crystal & symmetry & case & method & energy relative to the unstrained structure [meV per atom] & average in-plane stress (tensile positive) [GPa] \\
\hline
GaBP₂ & #160 & -4.5% biaxial strain in the (0001) plane & DFT (r2SCAN) & 56.34 & -13.36 \\